First-principles data

Li substituting for C in 4H-silicon carbide (4H polytype, C k site, charge state +3, off-site Li resembling an interstitial-vacancy pair, free-carrier scattering neglected, directionally averaged) was studied in PBEsol (partly with r2SCAN force constants) + T-matrix and Boltzmann transport (remark: the same calculation in r2SCAN missed its lab check on dopants that give free carriers; the defect's scattering is probably a little low; rough, as it's largely extrapolated to long waves; from a small supercell, whose images affect the defect strongly), where its κ$_L$ at 300 K with 1 × 10²¹ defects/cm³ equals 60.8 W m-1 K-1.